DFT results

Within ωB97X-D3(BJ), the reactant complex of the gas-phase ligand exchange MoHCp(CO)3 + Al(CH3)3 → MoH(CH3)(CO)3 + Al(CH3)2Cp (S = 0) is found to have an entropy change from the isolated reactants at 298 K and 1 bar of -170.1 J/(mol K), a r(H–Al) for the extra bond linking the two reactants of 1.93 Å, a H-Al Mayer bond order (extra bond between the reactants) of 0.15 and a Σq_Hirshfeld (atoms of reactant 1) of 0.24 e.

the complex between the products Pt(CH2CHCH2)(CH3CH2O) and CH3CHCH2 of the gas-phase Pt(CH2CHCH2)2 + CH3CH2OH protolysis (S = 0) was studied in ωB97X-D3(BJ), where its entropy change from the isolated reactants at 298 K and 1 bar equals -160.6 J/(mol K) and its Σq_Hirshfeld (atoms of reactant 1) equals 0.31 e.

Within ωB97X-D3(BJ), a ligand-exchange intermediate for InCl3(g) + BBr3(g) → InBrCl2(g) + BBr2Cl(g) (on the singlet surface, new bonds made with the old ones still present) is found to have an entropy change from the isolated reactants at 298 K and 1 bar of -159.0 J/(mol K) and a Σq_Hirshfeld (atoms of reactant 1) of 0.10 e.

Within ωB97X-D3(BJ), the entrance-channel complex of the gas-phase WBr5 + CH3OH → W(CH3O)Br4 + HBr protolysis (spin-1/2 state) is found to have an entropy change from the isolated reactants at 298 K and 1 bar of -161.3 J/(mol K), a Σq_Hirshfeld (atoms of reactant 1) of -0.21 e and an excess of spin-up over spin-down electrons on the first reactant's atoms of 1.00.

Within ωB97X-D3(BJ), an intermediate of the gas-phase ligand exchange NbBr5 + Al(N(CH3)2)3 → Nb(N(CH3)2)Br4 + Al(N(CH3)2)2Br (singlet, with both the old and the new bonds) is found to have an entropy change from the isolated reactants at 298 K and 1 bar of -202.5 J/(mol K) and a Σq_Hirshfeld (atoms of reactant 1) of 0.12 e.

the gas-phase product complex Hf(N(CH3)2)3(HCOO)·HN(CH3)2 from the protonolysis Hf(N(CH3)2)4 + HCOOH (S = 0) was studied in ωB97X-D3(BJ), where its entropy change from the isolated reactants at 298 K and 1 bar equals -189.1 J/(mol K) and its Σq_Hirshfeld (atoms of reactant 1) equals 0.14 e.

the reactant complex of the protolysis reaction MoO2F2 + CH3CH(CH3)OH → MoO2(CH3CH(CH3)O)F + HF in the gas phase (S = 0) was studied in ωB97X-D3(BJ), where its entropy change from the isolated reactants at 298 K and 1 bar equals -173.9 J/(mol K) and its Σq_Hirshfeld (atoms of reactant 1) equals -0.23 e.